GGA-PBEsol run on beta-FeB [Pnma], (001) surface, 4.0 Å film finished: DOS within ~0.2 eV of E_F = 0.401 states/eV per atom, spin polarisation near the Fermi level = -33.87 %, maximum atom-resolved spin moment = 2.297 μ_B
HSE run on MgSc2Se [R-3m, No. 166], (11-20) face, 7.2 Å thick film finished: DOS within ~0.2 eV of E_F = 0.506 states/eV per atom
MS1 run on Mg4Y3Cu2 [C2/m], (001) surface, 7.6 Å film (remark: doubtful) finished: DOS within ~0.2 eV of E_F = 0.722 states/eV per atom
BEEF-vdW run on ordered Sr0.5Ca0.5Si2 [P-3m1, No. 164] finished: DOS within ~0.2 eV of E_F = 0.173 states/eV per atom
HSEsol run on Ti2Nb3Ru5 [C2/m, No. 12], (100) face, 19.4 Å thick film finished: DOS within ~0.2 eV of E_F = 0.479 states/eV per atom
LDA run on Ag3Cu7 [P4/mmm, No. 123], (101) face, 11.2 Å thick film (remark: doubtful) finished: DOS within ~0.2 eV of E_F = 0.271 states/eV per atom
GGA-PBEsol run on MgTi2C [R-3m, No. 166], (11-20) face, 9.2 Å thick film finished: DOS within ~0.2 eV of E_F = 0.851 states/eV per atom
optB88-vdW run on SnPtGe [F-43m, No. 216], (110) face, 11.0 Å thick film (remark: doubtful) finished: DOS within ~0.2 eV of E_F = 0.511 states/eV per atom